DFT results

Q: What does PBEsol give for randomly placed Co atoms on Al sites in Al (Fm-3m) (2.9 per 100 lattice sites, begun with parallel moments)?
A: The root-mean-square displacement of atoms from their ideal lattice positions is 0.09 Å and the largest principal strain against the equal-volume perfect lattice in any cell, good to 2 points is 0.6 %.

Q: What does PBEsol give for randomly placed Ar atoms on Si sites in TiSi2 (Fddd) (2.9 per 100 lattice sites, or 4% of the Si sites)?
A: The root-mean-square displacement of atoms from their ideal lattice positions is 0.11 Å and the largest principal strain against the equal-volume perfect lattice in any cell, good to 2 points is 0.2 %.

Q: What does PBEsol give for anti-site disordering in dicobalt silicide (Pnma, orthorhombic) (long-range order parameter 0.91, where 1 is ordered and 0 random, begun with parallel moments)?
A: The root-mean-square displacement of atoms from their ideal lattice positions is 0.08 Å and the largest principal strain against the equal-volume perfect lattice in any cell, good to 2 points is 0.9 %.

Task: estimate the PBEsol result for vacancies created by randomly removing Si atoms in scandium monosilicide (Cmcm, orthorhombic) (6.2 per 100 lattice sites, or 12% of the Si sites, begun with parallel moments) (remark: from only two cells; relaxed without spin).
Answer: root-mean-square displacement of atoms from their ideal lattice positions 0.05 Å and largest principal strain against the equal-volume perfect lattice in any cell, good to 2 points 1.2 %

Q: What does PBEsol give for random substitution of rhodium by tungsten in metallic rhodium (Fm-3m, cubic) (5.8 per 100 lattice sites)?
A: The root-mean-square displacement of atoms from their ideal lattice positions is 0.03 Å and the largest principal strain against the equal-volume perfect lattice in any cell, good to 2 points is 0.1 %.

Task: estimate the PBEsol result for random substitution of aluminum by magnesium in scandium trialuminide (Pm-3m, cubic) (2.9 per 100 lattice sites, or 4% of the Al sites).
Answer: root-mean-square displacement of atoms from their ideal lattice positions 0.03 Å and largest principal strain against the equal-volume perfect lattice in any cell, good to 2 points 0.1 %

Q: What does PBEsol give for vacancies created by randomly removing Zr atoms in Zr3Al (Pm-3m, cubic) (5.8 per 100 lattice sites, or 8% of the Zr sites)?
A: The root-mean-square displacement of atoms from their ideal lattice positions is 0.14 Å and the largest principal strain against the equal-volume perfect lattice in any cell, good to 2 points is 1.1 %.

Q: What does PBEsol give for random substitution of tungsten by antimony in tungsten (Im-3m, cubic) (12.0 per 100 lattice sites)?
A: The root-mean-square displacement of atoms from their ideal lattice positions is 0.08 Å and the largest principal strain against the equal-volume perfect lattice in any cell, good to 2 points is 0.2 %.

Q: What does PBEsol give for anti-site disordering in cobalt disilicide (Fm-3m, cubic) (long-range order parameter 0.89, where 1 is ordered and 0 random, begun with parallel moments)?
A: The root-mean-square displacement of atoms from their ideal lattice positions is 0.07 Å and the largest principal strain against the equal-volume perfect lattice in any cell, good to 2 points is 0.2 %.

Q: What does PBEsol give for randomly placed Ti atoms on Ir sites in Ir (Fm-3m) (2.9 per 100 lattice sites)?
A: The root-mean-square displacement of atoms from their ideal lattice positions is 0.02 Å and the largest principal strain against the equal-volume perfect lattice in any cell, good to 2 points is 0.1 %.

Task: estimate the PBEsol result for vacancies created by randomly removing Nb atoms in triniobium aluminide (Pm-3n, cubic) (6.2 per 100 lattice sites, or 8% of the Nb sites).
Answer: root-mean-square displacement of atoms from their ideal lattice positions 0.11 Å and largest principal strain against the equal-volume perfect lattice in any cell, good to 2 points 0.8 %

Q: What does PBEsol give for randomly placed W atoms on Zr sites in ZrN (Fm-3m) (2.9 per 100 lattice sites, or 6% of the Zr sites)?
A: The root-mean-square displacement of atoms from their ideal lattice positions is 0.03 Å and the largest principal strain against the equal-volume perfect lattice in any cell, good to 2 points is 0.2 %.